Simulation summary

transition-state theory on ωB97M-V//r²SCAN+rVV10 predicts that the reaction O-[C3H9Si]* + Ru(dmpd)2 → O-Ru(dmpd)* + [C3H9Si]dmpd (Ru(dmpd)2 = bis(2,4-dimethylpentadienyl)ruthenium) at a full inhibitor layer of (dimethylamino)trimethylsilane (bound by SiMe3(NMe2) + H* → SiC3H9* + C2H7N; 0.7 per nm²) on amorphous SiO₂ with a methylated surface, used as a model of SiOCH, having 2.8 Si-CH₃ and 1.4 OH per square nanometer (10 Pa gas pressure, 1.45 nm² cell) (remark: not checked against measurements; from a constrained structure, not a true saddle; one patch of a glass that a learned potential made; the final products' energy is unknown; the slab may have a lower form; with estimated vibrations) has a log10(net TOF / s⁻¹) at 150 °C, without competing reactions of -28.0, a log10(net TOF / s⁻¹) at 250 °C, without competing reactions of -22.8 and a log10(net TOF / s⁻¹) at 350 °C, without competing reactions of -19.3.
transition-state theory on rev-vdW-DF2//r²SCAN+rVV10 predicts that the reaction HfCp(NMe2)3 → Hf(C5H5)(NMe2)2* + NMe2* (HfCp(NMe2)3 = (cyclopentadienyl)tris(dimethylamido)hafnium) at a full inhibitor layer of butylphosphonic acid (bound by BuPO3H2 → PC4H10O3* + ½ H2; 5.7 per nm²) on Ru(0001) (clean surface) (10 Pa gas pressure, 1.57 nm² cell) (remark: not checked against measurements; a surface atom is drawn up, over an unknown barrier; from a constrained structure, not a true saddle; the final products' energy is unknown; the reference layer relaxed to a lower form; the top may be a constrained point on the way into the layer; with estimated vibrations) has a log10(net TOF / s⁻¹) at 150 °C, without competing reactions of -76.6, a log10(net TOF / s⁻¹) at 250 °C, without competing reactions of -63.3 and a log10(net TOF / s⁻¹) at 350 °C, without competing reactions of -54.2.
transition-state theory on rev-vdW-DF2//r²SCAN+rVV10 gives the reaction [C2H5O]* + MoO2Cl2 → Cl* + [C2H5O]MoO2Cl at a full inhibitor layer of ethanol (bound by EtOH + OH* → C2H5O* + H2O; 4.5 per nm²), less one molecule per cell, on hydroxylated m-ZrO₂(-111) with 4.5 bridging OH/nm² (10 Pa gas pressure, 1.33 nm² cell) (remark: not checked against measurements; no saddle was found; the products lie above the transition state; with estimated vibrations) a log10(net TOF / s⁻¹) at 250 °C, without competing reactions of 4.2, a log10(net TOF / s⁻¹) at 400 °C, without competing reactions of 4.2 and a log10(net TOF / s⁻¹) at 550 °C, without competing reactions of 4.1.
transition-state theory on r²SCAN+rVV10 predicts that the reaction Mo(C6H6)2 → C12H11Mo* + H* (by C-H scission, with the H going to the surface's N) on clean TiN(100) (10 Pa gas pressure, 1.16 nm² cell) (remark: this method missed its lab check on sticking probabilities; a structure isn't fully relaxed; the product can fall back, so it assumes a further step that takes 1 s; with estimated vibrations) has a log10(net TOF / s⁻¹) at 150 °C, without competing reactions of -12.9, a log10(net TOF / s⁻¹) at 250 °C, without competing reactions of -13.0, a log10(net TOF / s⁻¹) at 350 °C, without competing reactions of -13.1 and a log10(net TOF / s⁻¹) at 450 °C, without competing reactions of -13.1.
transition-state theory on ωB97M-V//r²SCAN+rVV10 gives the reaction O-H* + HfCl4 → O-HfCl3* + HCl on amorphous HfO2 with 6.7 OH per nm² (1.19 nm² cell, gas at 10 Pa) (remark: r2SCAN+rVV10 missed its lab check on sticking probabilities; one patch of a glass that a learned potential made) a log10(net TOF / s⁻¹) at 150 °C, without competing reactions of -3.0, a log10(net TOF / s⁻¹) at 250 °C, without competing reactions of 0.0, a log10(net TOF / s⁻¹) at 350 °C, without competing reactions of 2.0 and a log10(net TOF / s⁻¹) at 450 °C, without competing reactions of 3.3.
transition-state theory on rev-vdW-DF2//r²SCAN+rVV10 gives the reaction Ru(EtCp)2 → C14H17Ru* + H* (by C-H scission; Ru(EtCp)2 = bis(ethylcyclopentadienyl)ruthenium) at a full inhibitor layer of butylamine (bound by BuNH2 → C4H10N* + ½ H2; 6.1 per nm²) on Cu(111) (clean surface) (10 Pa gas pressure, 1.48 nm² cell) (remark: not checked against measurements; a surface atom is drawn up, over an unknown barrier; an inhibitor lifts off the surface, over an unknown barrier; from a constrained structure, not a true saddle; includes a rearrangement of the surface; the final products' energy is unknown; with estimated vibrations) a log10(net TOF / s⁻¹) at 150 °C, without competing reactions of -30.1, a log10(net TOF / s⁻¹) at 250 °C, without competing reactions of -24.4 and a log10(net TOF / s⁻¹) at 350 °C, without competing reactions of -20.6.
transition-state theory on rev-vdW-DF2//r²SCAN+rVV10 predicts that the reaction Hf(OiPr)4 → C12H27HfO4* + H* (by C-H scission; Hf(OiPr)4 = tetraisopropoxohafnium) at a full inhibitor layer of butanethiol (bound by BuSH → C4H9* + S* + ½ H2; 2.7 per nm²) on W(110) (clean surface) (10 Pa gas pressure, 1.48 nm² cell) (remark: not checked against measurements; an unconfirmed saddle; assumes that the H is carried off; its electronic state is in doubt; with estimated vibrations) has a log10(net TOF / s⁻¹) at 150 °C, without competing reactions of -11.3, a log10(net TOF / s⁻¹) at 250 °C, without competing reactions of -10.4 and a log10(net TOF / s⁻¹) at 350 °C, without competing reactions of -9.8.
transition-state theory on rev-vdW-DF2//r²SCAN+rVV10 gives the reaction Mo(NtBu)2(NMe2)2 → Mo(NtBu)2(NMe2)* + NMe2* (Mo(NtBu)2(NMe2)2 = bis(tert-butylimido)bis(dimethylamido)molybdenum) on amorphous TiO₂ with 4.1 OH/nm² (10 Pa gas pressure, 1.46 nm² cell) (remark: this method missed its lab check on sticking probabilities; a higher saddle may lie on the way; a lower path may exist; one patch of a glass that a learned potential made; the product can fall back, so it assumes a further step that takes 1 s; the saddle covers only part of the step; the saddle may be that of another motion; with estimated vibrations) a log10(net TOF / s⁻¹) at 150 °C, without competing reactions of -7.5, a log10(net TOF / s⁻¹) at 250 °C, without competing reactions of -9.7, a log10(net TOF / s⁻¹) at 350 °C, without competing reactions of -11.3 and a log10(net TOF / s⁻¹) at 450 °C, without competing reactions of -12.4.
transition-state theory on r²SCAN+rVV10 predicts that the reaction [C2H3O2]* + HfCpCl3 → Cl* + [C2H3O2]Hf(C5H5)Cl2 (HfCpCl3 = trichloro(cyclopentadienyl)hafnium) at a full inhibitor layer of acetic acid (bound by AcOH + NH2* → C2H3O2* + NH3; 4.3 per nm²), less one molecule per cell, on amorphous Si₃N₄ with 4.3×10¹⁴ cm⁻² NH₂ and 4.3×10¹⁴ cm⁻² NH (10 Pa gas pressure, 1.16 nm² cell) (remark: not checked against measurements; its edge-sharing tetrahedra may be unusually reactive; one patch of a glass that a learned potential made; the slab has a lower form; with estimated vibrations) has a log10(net TOF / s⁻¹) at 150 °C, without competing reactions of -12.4, a log10(net TOF / s⁻¹) at 250 °C, without competing reactions of -8.9 and a log10(net TOF / s⁻¹) at 350 °C, without competing reactions of -7.9.
transition-state theory on optB88-vdW//r²SCAN+rVV10 gives the reaction O-H* + SiH2Cl2 → O-SiH2Cl* + HCl on amorphous Al₂O₃ with 7.2 OH/nm² (10 Pa gas pressure, 1.11 nm² cell) (remark: r2SCAN+rVV10 missed its lab check on sticking probabilities; includes a surface proton's move; one patch of a glass that a learned potential made; other bonds change too; the saddle covers only part of the step; the slab has a lower form) a log10(net TOF / s⁻¹) at 150 °C, without competing reactions of 4.4, a log10(net TOF / s⁻¹) at 250 °C, without competing reactions of 4.4, a log10(net TOF / s⁻¹) at 350 °C, without competing reactions of 4.3 and a log10(net TOF / s⁻¹) at 450 °C, without competing reactions of 4.2.
transition-state theory on r²SCAN+rVV10 predicts that the reaction Hf(NMe2)4 → C8H23HfN4* + H* (by C-H scission; Hf(NMe2)4 = tetrakis(dimethylamido)hafnium) at a full inhibitor layer of aniline (bound by aniline → C6H6N* + H*; 4.5 per nm²) on clean (001) surface of C54-type TiSi₂ (10 Pa gas pressure, 1.57 nm² cell) (remark: not checked against measurements; a higher saddle may lie on the way; assumes that the H is carried off; the inhibitors move aside, over an unknown barrier; the slab has a lower form; with estimated vibrations) has a log10(net TOF / s⁻¹) at 150 °C, without competing reactions of -32.8, a log10(net TOF / s⁻¹) at 250 °C, without competing reactions of -27.9 and a log10(net TOF / s⁻¹) at 350 °C, without competing reactions of -24.6.
transition-state theory on optB88-vdW//r²SCAN+rVV10 predicts that the reaction nPrCOOH → C4H7O* + O* + H* (in which further bonds part too; nPrCOOH = butanoic acid) on Mo(110) (clean surface) (10 Pa gas pressure, 1.12 nm² cell) (remark: r2SCAN+rVV10 missed its lab check on sticking probabilities; other bonds change too) has a log10(net TOF / s⁻¹) at 150 °C, without competing reactions of 4.4, a log10(net TOF / s⁻¹) at 250 °C, without competing reactions of 4.4, a log10(net TOF / s⁻¹) at 350 °C, without competing reactions of 4.4 and a log10(net TOF / s⁻¹) at 450 °C, without competing reactions of 4.3.